{"compound": "rutile TiO2 with 2 Al for Ti and 1 O vacancy in 16 formula units", "system": "lowest arrangement found, (101) film at -1% biaxial strain, space group P1", "method": "r2SCAN+rVV10", "remark": "not checked against measurements; the rutile cell can't hold a distortion that may lower it; for one orientation of the dopants", "average bond length d_av of Al [Å]": 1.894, "minimum Al bond distance d_min [Å]": 1.859, "effective CN of Al atoms": 6, "largest Al displacement magnitude u_max from ideal positions [Å]": 0.07, "average bond length d_av of Ti [Å]": 1.931, "minimum Ti bond distance d_min [Å]": 1.754}
{"compound": "wurtzite AlN, 180° domain wall, (101̄0) wall plane", "system": "zigzag inversion domain boundary IDB*", "method": "r2SCAN+rVV10", "mean bond distance around Al atoms in the domain interior [Å]": 1.889, "d_mean(Al) at the domain wall [Å]": 1.883, "mean Al bond length at the transition state for domain-wall motion [Å]": 1.875}